Within r2SCAN+D3(BJ), monoclinic NbPtS<sub>2</sub>Se<sub>2</sub> (Pm, No. 6) (at a pressure of 4 GPa) (remark: doubtful) is found to have a longest Pt–neighbour distance in the first coordination sphere of 2.613 angstrom.
orthorhombic PtSi<sub>4</sub> (Ccce, No. 68) (at a pressure of 5 GPa) was studied in DFT-r2SCAN, where its longest Pt–neighbour distance in the first coordination sphere equals 2.489 angstrom and its relative volume variation equals -3.173 %.
monoclinic CrPtPdNi (P2/m, No. 10) (under biaxial strain of -0.8% in the (010) plane) was studied in DFT-PBEsol, where its longest Pt–neighbour distance in the first coordination sphere equals 2.709 angstrom and its ε<sub>⊥</sub> (normal to the (010) plane) equals 0.721 %.
monoclinic PtPdGeSi (Pm, No. 6) ([001] axis strained uniaxially by -2%) was studied in DFT-r2SCAN, where its longest Pt–neighbour distance in the first coordination sphere equals 3.097 angstrom and its mean lateral strain ε<sub>lat</sub> equals 0.741 %.
Within DFT-r2SCAN, monoclinic Pt<sub>4</sub>SiGe<sub>3</sub> (Pm, No. 6) (under biaxial strain of +2% in the (100) plane) is found to have a longest Pt–neighbour distance in the first coordination sphere of 3.144 angstrom and an ε<sub>⊥</sub> (normal to the (100) plane) of -2.076 %.
monoclinic Pt<sub>7</sub>In<sub>3</sub> (C2/m, No. 12) (at a pressure of 5 GPa) was studied in DFT-r2SCAN, where its longest Pt–neighbour distance in the first coordination sphere equals 2.920 angstrom and its relative volume variation equals -2.290 %.
Within DFT-PBEsol, monoclinic La<sub>2</sub>Pd<sub>3</sub>PtAgGa<sub>3</sub> (Cm, No. 8) (under biaxial strain of -1% in the (001) plane) is found to have a longest Pt–neighbour distance in the first coordination sphere of 3.048 angstrom and an ε<sub>⊥</sub> (normal to the (001) plane) of 1.460 %.
Within DFT-r2SCAN, Co3Pt2PdNi2 (Pmmm) (-1.2% uniaxial strain along [001]) is found to have a longest Pt–neighbour distance in the first coordination sphere of 2.680 angstrom and a mean lateral strain ε<sub>lat</sub> of 0.426 %.
β-NbPt<sub>3</sub> (under biaxial strain of -3.6% in the (010) plane) was studied in DFT-r2SCAN, where its longest Pt–neighbour distance in the first coordination sphere equals 2.932 angstrom and its ε<sub>⊥</sub> (normal to the (010) plane) equals 4.031 %.
orthorhombic PtSn<sub>4</sub> (Ccce, No. 68) was studied in DFT-r2SCAN, where its longest Pt–neighbour distance in the first coordination sphere equals 2.814 angstrom.
Within DFT-PBEsol, monoclinic CoPtCu<sub>5</sub> (Cm, No. 8) (under biaxial strain of +2% in the (001) plane) is found to have a longest Pt–neighbour distance in the first coordination sphere of 2.663 angstrom and an ε<sub>⊥</sub> (normal to the (001) plane) of -1.656 %.
Ru3Pt2Ag (Cm) (-1% biaxial strain in the (001) plane) was studied in DFT-r2SCAN, where its longest Pt–neighbour distance in the first coordination sphere equals 2.844 angstrom and its ε<sub>⊥</sub> (normal to the (001) plane) equals 0.757 %.
Within r2SCAN+D3(BJ), C10H14O4Pt (P-1) is found to have a longest Pt–neighbour distance in the first coordination sphere of 1.989 angstrom.
monoclinic SnPt<sub>2</sub>Se<sub>6</sub> (C2/m, No. 12) ([010] axis strained uniaxially by +1%) was studied in r2SCAN+D3(BJ), where its longest Pt–neighbour distance in the first coordination sphere equals 2.525 angstrom and its mean lateral strain ε<sub>lat</sub> equals -0.320 %.
Within DFT-PBEsol, orthorhombic Fe<sub>6</sub>Pt<sub>5</sub>Ni (Immm, No. 71) (under biaxial strain of -1% in the (100) plane) is found to have a longest Pt–neighbour distance in the first coordination sphere of 2.701 angstrom and an ε<sub>⊥</sub> (normal to the (100) plane) of 1.166 %.
Within DFT-r2SCAN, orthorhombic Pt<sub>3</sub>Pd<sub>2</sub>In (Fddd, No. 70) (under biaxial strain of -1% in the (001) plane) is found to have a longest Pt–neighbour distance in the first coordination sphere of 2.857 angstrom and an ε<sub>⊥</sub> (normal to the (001) plane) of 1.184 %.
CsRbK2Pt2Te4 (C2) (+1% biaxial strain in the (010) plane) was studied in DFT-HSE06, where its longest Pt–neighbour distance in the first coordination sphere equals 2.666 angstrom and its ε<sub>⊥</sub> (normal to the (010) plane) equals -0.490 %.
Within DFT-r2SCAN, orthorhombic CoPtNi<sub>2</sub>Si<sub>5</sub> (Imm2, No. 44) (under biaxial strain of +1.5% in the (001) plane) is found to have a longest Pt–neighbour distance in the first coordination sphere of 2.733 angstrom and an ε<sub>⊥</sub> (normal to the (001) plane) of -2.057 %.
monoclinic Ti<sub>3</sub>Co<sub>2</sub>PtSi<sub>3</sub> (Cm, No. 8) ([001] axis strained uniaxially by +3%) was studied in DFT-r2SCAN, where its longest Pt–neighbour distance in the first coordination sphere equals 3.046 angstrom and its mean lateral strain ε<sub>lat</sub> equals -0.721 %.
monoclinic TaPtS<sub>4</sub> (P2/m, No. 10) (at a pressure of 0.5 GPa) was studied in r2SCAN+D3(BJ), where its longest Pt–neighbour distance in the first coordination sphere equals 2.421 angstrom and its relative volume variation equals -1.406 %.
Within DFT-PBEsol, orthorhombic Fe<sub>2</sub>Mn<sub>3</sub>Pt<sub>2</sub>Ni (Pmm2, No. 25) (under biaxial strain of +1.5% in the (001) plane) is found to have a longest Pt–neighbour distance in the first coordination sphere of 2.969 angstrom and an ε<sub>⊥</sub> (normal to the (001) plane) of -2.296 %.
Within DFT-PBEsol, triclinic CrPt<sub>4</sub> (P-1, No. 2) (under biaxial strain of -3.6% in the (100) plane) is found to have a longest Pt–neighbour distance in the first coordination sphere of 2.862 angstrom and an ε<sub>⊥</sub> (normal to the (100) plane) of 4.176 %.
La2Pt2SiGe3 (Amm2) was studied in DFT-r2SCAN, where its longest Pt–neighbour distance in the first coordination sphere equals 2.549 angstrom.
Ti2Pt3Ni3 (Pmmm) (+0.5% uniaxial strain along [010]) was studied in DFT-r2SCAN, where its longest Pt–neighbour distance in the first coordination sphere equals 2.733 angstrom and its mean lateral strain ε<sub>lat</sub> equals -0.168 %.
orthorhombic V<sub>3</sub>PtB<sub>4</sub> (Pmmm, No. 47) (under biaxial strain of -1.5% in the (001) plane) was studied in DFT-r2SCAN, where its longest Pt–neighbour distance in the first coordination sphere equals 2.332 angstrom and its ε<sub>⊥</sub> (normal to the (001) plane) equals 1.579 %.
Within DFT-r2SCAN, orthorhombic Ti<sub>3</sub>Pt<sub>3</sub>Ge<sub>2</sub>Si (Imm2, No. 44) (under biaxial strain of +0.8% in the (001) plane) is found to have a longest Pt–neighbour distance in the first coordination sphere of 2.619 angstrom and an ε<sub>⊥</sub> (normal to the (001) plane) of -0.937 %.
orthorhombic Co<sub>2</sub>Pt<sub>2</sub>NiAl<sub>5</sub> (Amm2, No. 38) was studied in DFT-PBEsol, where its longest Pt–neighbour distance in the first coordination sphere equals 3.040 angstrom.
Within DFT-PBEsol, Fe2CoPt2Ni3 (Pmmm) (-2.25% uniaxial strain along [100]) is found to have a longest Pt–neighbour distance in the first coordination sphere of 2.605 angstrom and a mean lateral strain ε<sub>lat</sub> of 0.831 %.
Within DFT-PBEsol, monoclinic Co<sub>2</sub>Pt<sub>5</sub>Ni<sub>3</sub> (C2/m, No. 12) (under biaxial strain of -0.8% in the (001) plane) is found to have a longest Pt–neighbour distance in the first coordination sphere of 2.674 angstrom and an ε<sub>⊥</sub> (normal to the (001) plane) of 0.756 %.
orthorhombic MnPt<sub>2</sub>Al (Cmmm, No. 65) (under biaxial strain of +2% in the (010) plane) was studied in DFT-PBEsol (remark: not the ground state), where its longest Pt–neighbour distance in the first coordination sphere equals 2.900 angstrom and its ε<sub>⊥</sub> (normal to the (010) plane) equals -2.390 %.
orthorhombic Hf<sub>2</sub>Pt<sub>3</sub>Cu<sub>3</sub> (Pmmm, No. 47) was studied in DFT-r2SCAN, where its longest Pt–neighbour distance in the first coordination sphere equals 2.822 angstrom.
C6H10Cl4N4Pt (P-1) was studied in HSE06+D3, where its longest Pt–neighbour distance in the first coordination sphere equals 2.302 angstrom.